Mo₃ReS₈ (space group Pm, #6) was studied in GFN1-xTB (tight binding) (remark: doubtful: it relaxed to a cell whose proportions differ from the given one's by over 8%), where its near-Fermi-level density of states (DOS, window half-width ≈ 0.4 eV) equals 0.231 states/eV per atom.
Within PBEsol, tetragonal Ti<sub>2</sub>WMoAl<sub>12</sub> (space group No. 139) is found to have a near-Fermi-level density of states (DOS, window half-width ≈ 0.4 eV) of 0.351 states/eV per atom.